formula & symmetry & functional & V/N [Å³ per atom] \\
\hline
TiHfSr$_2$O$_6$ & No. 99 & DFT (PBEsol) & 12.9 \\
K2TlLi3I3Br3 & Cm & DFT (PBEsol) & 30.0 \\
ReMoSe$_4$ & No. 8 & PBE+D3(BJ) & 19.6 \\
Mo$_2$MgCdO$_8$ & No. 3 & DFT (LDA) & 11.3 \\